Crystal & Case & Method & Remark & Dopant or impurity segregation energy, bulk Rh substitutional site as zero (negative if trapped) [eV] \\
\hline
Si segregated at the Σ9 (221)[11̄0] symmetric tilt grain boundary in fcc Rh & most stable interstitial site, one solute atom per 0.87 nm² & DFT-r2SCAN & this method missed its lab check & -0.52 \\